First-principles data

With SCAN, we obtain for AlBiS [Cmc21] a density of electronic states g(E) within roughly 0.2 eV on either side of the Fermi level of 0.130 states/eV per atom. With BEEF-vdW, we obtain for UNi4Al [F-43m] (+2% equibiaxial strain in (001)) (remark: doubtful: the average over energy may be far from the value at the Fermi level itself, and can even change the other way) a density of electronic states g(E) within roughly 0.2 eV on either side of the Fermi level of 1.712 states/eV per atom.